First-principles data

PBEsol+DMFT at 600 K with a fixed double counting, paramagnetic predicts that TiMn2Te4 (Cmmm, No. 65) (double counting: fixed, bands: pbesol, kelvin: 600) has an Eg (DMFT, paramagnetic) of 0.0 eV, a largest long-lived local moment along one axis in paramagnetic DMFT of 4.16 μ_B and a largest unscreened (instantaneous) local moment along one axis within DMFT of 4.23 μ_B.